{"formula": "Mg2B24C", "sg": "P-4n2, tetragonal", "case": "(110) facet, B termination above Mg, from the bulk band edges", "xc": "r²SCAN", "ionization potential [eV]": 4.49}
{"formula": "BaNi3V2O8(OH)2", "sg": "R-3m", "case": "(01-12) surface, ending in H over half a plane of Ni and O", "xc": "r2SCAN+U", "surface energy σ [J/m²]": 0.94}
{"formula": "calcium cobalt nitride CaCoN3", "sg": "C2/m, monoclinic", "case": "(001) facet, N termination above N, from the bulk band edges", "xc": "r²SCAN", "electron affinity [eV]": 4.20}
{"formula": "WSeS", "sg": "P-3m1, trigonal", "case": "Se vacancy", "xc": "HSE06", "E(0/-) - E_VBM [eV]": 1.15, "E_CBM - E(0/-) [eV]": 0.24}